amorphous InGaZnO₄ quenched at 3 K/ps, O atom (bonded to 2 In and 1 Ga at 1.83 to 2.14 Å), defect-free, quenched sample 2 / r2SCAN with semicore states (remark: such values missed their lab check; a learned potential made the glass) / ¹⁷O quadrupolar coupling constant C_Q 5.65 MHz